Computed values

| Formula | Symmetry | System | Functional | Remark | Result |
|---|---|---|---|---|---|
| Li2RhAl | No. 216 | relaxed using the r2SCAN functional | PBEsol + Boltzmann transport with a constant mean free path | the same calculation in r2SCAN missed its lab check; the mean Hall coefficient's sign depends on the scattering that is assumed | 295 K ordinary Hall coeff. (low field, − for electrons, + for holes) -0.244 ×10⁻¹⁰ m³/C |
| splitting of surface-bound CH3NCH into surface-bound CH3NC and one hydrogen adatom on the (001) face of beta-Mo2N terminated by molybdenum and nitrogen | - | - | RPBE//rev-vdW-DF2 | not checked against measurements | reaction energy for separately adsorbed reactants and products 0.01 eV |
| isolated neutral Cu–Bi atom pair | - | lowest electronic state found, relative to the separated-atom limit | scalar-relativistic Hartree-Fock | not checked against measurements | potential energy of interaction with the atoms 0.35 Å apart 8428.9 eV; potential energy of interaction with the atoms 0.4 Å apart 5798.2 eV; potential energy of interaction with the atoms 0.45 Å apart 4109.9 eV; potential energy of interaction with the atoms 0.5 Å apart 2951.6 eV; potential energy of interaction with the atoms 0.6 Å apart 1557.6 eV; potential energy of interaction with the atoms 0.7 Å apart 875.1 eV |
| beta-Si3N4 | P63/m | Al on Si's site next to interstitial O, charge 0, spin 1/2, about C1 symmetry, nucleus: N with 2 Si at 1.73 to 1.74 Å and 1 Al at 1.84 Å, 2.33 Å from the atom with the most spin | HSE | - | ¹⁴N isotropic hyperfine coupling constant 20.2 MHz; ¹⁴N anisotropic hyperfine constant b (A∥ = a + 2b) 20.3 MHz; ¹⁴N quadrupole coupling constant e²qQ/h -1.69 MHz; quadrupolar asymmetry parameter ηQ 0.79; net spin within the atom's Voronoi cell 0.388 electrons; s-projected spin magnetization within the atom's PAW sphere 0.012 electrons |
| beta-SiC | - | In_C center | DD-RSH-CAM | - | nearest-neighbour In–Si distance, charge state +2 2.36 Å; off-center displacement of In (charge state +2) 0.01 Å; nearest-neighbour In–Si distance, charge state +1 2.32 Å; off-center displacement of In (charge state +1) 0.05 Å; nearest-neighbour In–Si distance, charge state 0 2.29 Å; off-center displacement of In (charge state 0) 0.06 Å |
| amorphous Ga-Zn-O with Ga:Zn = 2:1 | - | O atom (of a hydroxyl; neighbours Ga at 1.95 Å (which has 5 O), Zn at 2.10 Å (4 O), Zn at 2.10 Å (5 O); H at 1.000 Å; 1.0 Å from the defect) at interstitial H (charge +1; as a hydroxyl; nearest metals Ga at 2.4 Å, Zn at 2.5 Å, Zn at 2.5 Å, Ga at 2.7 Å and Ga at 2.8 Å) | r²SCAN | not checked against measurements; a learned potential made the glass; without the cell's charged background, about 0.2 eV higher per unit of positive charge; with the core hole its sign may differ | initial-state O 1s core-level binding energy shift relative to the O average in the defect-free film 1.19 eV; initial-state ΔBE(O 1s) vs. the same atom without the defect 1.82 eV |
| MoCl5(ads) on clean Cu(111) | - | undissociated, 1.14 molecules/nm² | r²SCAN+rVV10 | - | total Bader charge summed over the adsorbate atoms, net of nuclear charge -1.17 e; work function shift upon adsorption 1.02 eV; absolute Hirshfeld spin moment of the adsorbate 2.70 μB |
| OH⁻-induced Si–C bond scission in Si(CH3)3–CH3 (low-k OSG cluster model) in aqueous solution | - | reactants plus 3 explicit H2O, etchant conc. 1 M, direct non-adduct route | DLPNO-CCSD(T)/CBS//B3LYP-D4 plus ωB97M-V/SMD solvation | this method missed its lab check; B3LYP-D4 and ωB97M-V disagree, so the saddle may be misplaced | Δ‡G at 25 °C (greatest increase from the reactants or any preceding local minimum) 176.3 kJ/mol; log10 of the Eyring rate constant per bond (s⁻¹) at 25 °C and 1 M etchant -18.1 |
| amorphous InGaZnO4 | - | O atom (bonded to 2 In and 2 Zn at 1.95 to 2.24 Å), defect-free, quenched sample 3 | r²SCAN with semicore states | such values missed their lab check; a learned potential made the glass | ¹⁷O quadrupolar coupling constant C_Q 2.04 MHz |
| a-InGaZnO (In:Ga:Zn = 5:1:3) | - | In atom (bonded to 4 O; to 5 O without the defect; 2.49 Å from the defect) at an O vacancy (charge +2; the missing O was bonded to 4 In; nearest metals In at 2.1 Å, In at 2.4 Å, In at 2.5 Å, In at 2.6 Å and Zn at 3.7 Å) | r²SCAN | not checked against measurements; a learned potential made the glass; without the cell's charged background, about 0.2 eV higher per unit of positive charge; with the core hole its sign may differ | initial-state In 1s core-level binding energy shift relative to the In average in the defect-free film 0.65 eV; initial-state ΔBE(In 1s) vs. the same atom without the defect 0.49 eV |
| outward diffusion of N at the Al-terminated θ-CuAl2(001) surface | - | the most weakly bound atom of an adsorbed layer of 9.6 N atoms/nm² (7 per cell), with the others left on the surface, from its most stable site up to 2.15 Å deep to that on the surface | r²SCAN+rVV10 on rescaled rev-vdW-DF2 geometries | not checked against measurements; the layer reconstructs the surface, and other reconstructions may be lower; a whole plane shifted sideways, so it may depend on the slab's size; metastable, as a structure with another adatom moved lies lower; a lower route may have been missed | zero-point-exclusive overall barrier height 1.10 eV |
| WS + F channel of gas-phase WSF dissociation | - | - | ωB97M-V//ωB97X-D3(BJ) | not checked against measurements; a ground state's spin is unsure | BDE at 0 K 5.95 eV |
| the gas-phase reaction Ru(C2H5)Cp(CO)2 + C6H5OH → Ru(OC6H5)(C2H5)(CO)2 + CpH | - | second reactant: a molecular model of a phenolic hydroxyl; surface modeled: an oxidised carbon mask, or a resist | transition-state theory with Eckart tunneling on r²SCAN-D4//ωB97X-D3(BJ) | not checked against measurements; part of the path wasn't followed, so the barrier may be higher | log₁₀ of the second-order rate constant (cm³ molecule⁻¹ s⁻¹) in the infinite-pressure limit at 100 °C -28.1; log₁₀ of the second-order rate constant (cm³ molecule⁻¹ s⁻¹) in the infinite-pressure limit at 200 °C -25.6; log₁₀ of the second-order rate constant (cm³ molecule⁻¹ s⁻¹) in the infinite-pressure limit at 300 °C -23.9; log₁₀ of the second-order rate constant (cm³ molecule⁻¹ s⁻¹) in the infinite-pressure limit at 400 °C -22.7 |
| rutile SnO2 | P42/mnm | Mg on Sn's site, in its lowest form at each charge | HSE | the supercell may bias an open shell's anisotropy; not checked against measurements | thermodynamic transition level ε(-1/-2) relative to the valence band maximum at a hydrostatic volumetric strain of -1.5% 1.205 eV; thermodynamic transition level ε(-1/-2) relative to the valence band maximum at a hydrostatic volumetric strain of +1.5% 1.203 eV; Fermi level above EV at which the stable charge state changes between -1 and -2, with -2% biaxial strain in the (001) plane 1.200 eV; Fermi level above EV at which the stable charge state changes between -1 and -2, with +2% biaxial strain in the (001) plane 1.215 eV; ε(-1/-2) − E_VBM under [100] uniaxial stress at -1% strain 1.207 eV; ε(-1/-2) − E_VBM under [100] uniaxial stress at +1% strain 1.207 eV |
| isolated Ni atom on free-standing monolayer 1H-MoS2 stretched biaxially by 4%, with two closest-spaced S vacancies on opposite faces | - | - | r²SCAN+rVV10 | not checked against measurements; assumes that the spin changes freely; leaving the opening costs more | cross-layer diffusion barrier starting at the landing site 0.35 eV |
| gas-phase dissociation Al(NEtMe2) → Al + NEtMe2 | - | - | B2GP-PLYP-D3(BJ)//ωB97X-D3(BJ) | not checked against measurements | BDE at 0 K 0.67 eV |
| cubic Y2O3 | Ia-3 | interstitial Ar | r²SCAN | this charge state isn't settled | nearest-neighbour Ar–O distance, charge state -1 2.53 Å; nearest-neighbour Ar–O distance, charge state -2 2.52 Å |
| P21/c monoclinic phase of HfO2 with Ce dopants occupying 3.12% of cation sites | - | 0 GPa, Hf31CeO64 quasirandom supercell, single configuration | r²SCAN+rVV10 | not checked against measurements | tr(ε∞)/3 4.65 |
| reaction Ni(iPr-amd)2* → Ni(CH3CH(CH3)NC(CH2)NCH(CH3)CH3)(iPr-amd)* + H* on Ni/Si-terminated NiSi(111) precovered with 2.6 H per nm² | - | 1.54 nm² cell, iPr-amd: N,N'-diisopropylacetamidinate | harmonic transition-state theory on RPBE//rev-vdW-DF2 | the surface itself rearranges; the layer rearranges into a higher form than its reference, and a lower one may exist; may be too fast, as any rise to the separated fragments isn't counted; the reactant is unbound in this method, so this means little | decadic logarithm of the forward rate coefficient in s⁻¹ at 200 °C 2.8; decadic logarithm of the forward rate coefficient in s⁻¹ at 300 °C 4.5; decadic logarithm of the forward rate coefficient in s⁻¹ at 400 °C 5.7 |
| wurtzite AlN | P63mc | C on Al's site, neutral, 1 unpaired electron, C relaxed off the site, 1e20 defects/cm³, averaged over directions | HSE06 (partly with r²SCAN force constants) + T-matrix and Boltzmann transport | the same calculation in r2SCAN missed its lab check; leaves out scattering by the defect's spin or reorientation | lattice thermal conductivity reduction at 300 K 43 %; 300 K thermal resistivity rise due to defects 2.2 m K/kW |
| TaCl5/Ge(100)-(2×1)-H (one H bonded to each dimer atom) | - | undissociated, 0.78 molecules/nm² | RPBE-D3//r²SCAN+rVV10 | not checked against measurements | binding energy to the surface (negative if bound) -0.82 eV |
| alpha-Al2O3 | R-3c | Ga on Al's site, charge +1, spin 1/2, about C1 symmetry, nucleus: O with 3 Al at 1.87 to 1.95 Å and 1 Ga at 2.04 Å, 2.67 Å from the atom with the most spin | HSE | - | ¹⁷O isotropic hyperfine coupling constant -1.61 MHz; oxygen-17 anisotropic hyperfine constant b, defined by A∥ = a + 2b -4.27 MHz; CQ(¹⁷O) 2.50 MHz; quadrupolar asymmetry parameter ηQ 0.52; net spin within the atom's Voronoi cell 0.022 electrons; PAW-sphere p spin population of the atom 0.020 electrons |
| HfZrO4 | Pc | C on O's site next to interstitial H, polar orthorhombic phase, Hf and Zr in alternate (001) planes, charge +3, on the O site with 2 Zr at 2.04 to 2.16 Å and 1 Hf at 2.13 Å, atom: C with 1 H at 1.09 Å, 2 O at 1.45 to 1.46 Å, 1 Hf at 2.22 Å and 2 Zr at 2.54 to 2.65 Å, part of the defect | HSE06 ΔSCF on r²SCAN geometries | such values missed their lab check | C 1s core-level binding energy shift relative to substitutional C on the O site in charge state -2 7.49 eV |
| wurtzite AlN with Mg on 16.7% of the cation sites and Hf on 16.7% of the cation sites | - | stress-free, one quasi-random Al32Mg8Hf8N48 cell, single domain | r²SCAN | not checked against measurements | piezoelectric modulus e33 2.27 C/m²; piezoelectric modulus e31 -0.65 C/m²; piezoelectric modulus e15 -0.27 C/m²; effective piezoelectric stress coefficient e31,f of a clamped film -1.81 C/m² |